First-principles data

MgRu2P2 (I4/mmm) | r2SCAN | mean net atomic charge of Mg from Bader analysis 1.65 e | mean net atomic charge of Ru from Bader analysis -0.43 e | mean net atomic charge of P from Bader analysis -0.40 e
RbVOF₃ (Pbam) | r2SCAN+U | mean net atomic charge of Rb from Bader analysis 0.92 e | mean net atomic charge of V from Bader analysis 2.24 e | mean net atomic charge of O from Bader analysis -0.88 e | mean net atomic charge of F from Bader analysis -0.76 e
PdAgAu2Sn6 (P21/c) | r2SCAN | mean net atomic charge of Pd from Bader analysis -0.64 e | mean net atomic charge of Ag from Bader analysis -0.30 e | mean net atomic charge of Au from Bader analysis -0.78 e | mean net atomic charge of Sn from Bader analysis 0.42 e
FeU₃(PO₄)₆ (R3) | r2SCAN+U | mean net atomic charge of Fe from Bader analysis 2.14 e | mean net atomic charge of U from Bader analysis 3.07 e | mean net atomic charge of P from Bader analysis 3.90 e | mean net atomic charge of O from Bader analysis -1.45 e
CoO(SO₄) (C2/c) | r2SCAN+U | mean net atomic charge of Co from Bader analysis 1.83 e | mean net atomic charge of S from Bader analysis 4.08 e | mean net atomic charge of O from Bader analysis -1.18 e
P₄S₃I₂ (I4̄2d) | r2SCAN+rVV10 | mean net atomic charge of P from Bader analysis 0.51 e | mean net atomic charge of S from Bader analysis -0.60 e | mean net atomic charge of I from Bader analysis -0.13 e
NbAuGa (P2₁/m) | r2SCAN | mean net atomic charge of Nb from Bader analysis 0.64 e | mean net atomic charge of Au from Bader analysis -0.57 e | mean net atomic charge of Ga from Bader analysis -0.07 e
Sb₃Se₂ (R3̄m) | r2SCAN+rVV10 | mean net atomic charge of Sb from Bader analysis 0.44 e | mean net atomic charge of Se from Bader analysis -0.66 e
Ac(CN₂)F (Cmcm) | r2SCAN | mean net atomic charge of Ac from Bader analysis 2.37 e | mean net atomic charge of C from Bader analysis 1.74 e | mean net atomic charge of N from Bader analysis -1.63 e | mean net atomic charge of F from Bader analysis -0.84 e
Ti₂NiGe₂ (C2/m) | r2SCAN | mean net atomic charge of Ti from Bader analysis 1.34 e | mean net atomic charge of Ni from Bader analysis -0.75 e | mean net atomic charge of Ge from Bader analysis -0.96 e
K₂LiVBr₆ (C2/m) | r2SCAN+U+rVV10 | mean net atomic charge of K from Bader analysis 0.87 e | mean net atomic charge of Li from Bader analysis 0.90 e | mean net atomic charge of V from Bader analysis 1.63 e | mean net atomic charge of Br from Bader analysis -0.71 e
La3Mg4Rh4 (Immm) | r2SCAN | mean net atomic charge of La from Bader analysis 1.32 e | mean net atomic charge of Mg from Bader analysis 1.42 e | mean net atomic charge of Rh from Bader analysis -2.41 e
Li₃CmI₆ (C2) | r2SCAN+rVV10 | mean net atomic charge of Li from Bader analysis 0.91 e | mean net atomic charge of curium from Bader analysis 1.79 e | mean net atomic charge of I from Bader analysis -0.75 e
BaZnOSe (P6₃mc) | r2SCAN | mean net atomic charge of Ba from Bader analysis 1.51 e | mean net atomic charge of Zn from Bader analysis 0.93 e | mean net atomic charge of O from Bader analysis -1.38 e | mean net atomic charge of Se from Bader analysis -1.07 e
Rb3W2Cl9 (P63/mmc) | r2SCAN+U+rVV10 | mean net atomic charge of Rb from Bader analysis 0.88 e | mean net atomic charge of W from Bader analysis 1.74 e | mean net atomic charge of Cl from Bader analysis -0.68 e
Eu₃ReO₆ (P2₁/c) | r2SCAN | mean net atomic charge of Eu from Bader analysis 1.79 e | mean net atomic charge of Re from Bader analysis 2.46 e | mean net atomic charge of O from Bader analysis -1.31 e
KSn₂VF₈ (P1̄) | r2SCAN+U+rVV10 | mean net atomic charge of K from Bader analysis 0.90 e | mean net atomic charge of Sn from Bader analysis 1.61 e | mean net atomic charge of V from Bader analysis 2.11 e | mean net atomic charge of F from Bader analysis -0.78 e
RbCdSb (P6₃/mmc) | r2SCAN+rVV10 | mean net atomic charge of Rb from Bader analysis 0.75 e | mean net atomic charge of Cd from Bader analysis 0.16 e | mean net atomic charge of Sb from Bader analysis -0.92 e
PbAs2O6 (P63/mcm) | r2SCAN | mean net atomic charge of Pb from Bader analysis 1.57 e | mean net atomic charge of As from Bader analysis 2.86 e | mean net atomic charge of O from Bader analysis -1.22 e
NaCaAlH₆ (F4̄3m) | r2SCAN | mean net atomic charge of Na from Bader analysis 0.87 e | mean net atomic charge of Ca from Bader analysis 1.52 e | mean net atomic charge of Al from Bader analysis 2.36 e | mean net atomic charge of H from Bader analysis -0.79 e
HfTa₂Si (Cmcm) | r2SCAN | mean net atomic charge of Hf from Bader analysis 1.30 e | mean net atomic charge of Ta from Bader analysis 0.20 e | mean net atomic charge of Si from Bader analysis -1.70 e
Hg₂Tl₆Se₂S (C2/m) | r2SCAN+rVV10 | mean net atomic charge of Hg from Bader analysis -0.07 e | mean net atomic charge of Tl from Bader analysis 0.47 e | mean net atomic charge of Se from Bader analysis -0.85 e | mean net atomic charge of S from Bader analysis -0.95 e
Zr₃Al₃Si₂ (P6̄2m) | r2SCAN | mean net atomic charge of Zr from Bader analysis 1.27 e | mean net atomic charge of Al from Bader analysis 0.32 e | mean net atomic charge of Si from Bader analysis -2.39 e
GeP (R3m) | r2SCAN+rVV10 | mean net atomic charge of Ge from Bader analysis 0.51 e | mean net atomic charge of P from Bader analysis -0.51 e